3R-MoSe2, ε_[0001] = -2%, uniaxial; rev-vdW-DF2; average electron effective mass 0.59 m_0 [experiment: MoSe2 (P63/mmc): electron mass 0.8 m_e (monolayer)]
monoclinic Ca3WO6 in P2_1/c; HSE06 hybrid DFT; shortest center-to-vertex distance in the O coordination polyhedron 1.912 Å; longest O bond length in the first coordination shell 1.931 Å